First-principles data

1. SnZn4SiGe2N8 (P1, triclinic): PBE mean atomic volume 12.1 Å³/atom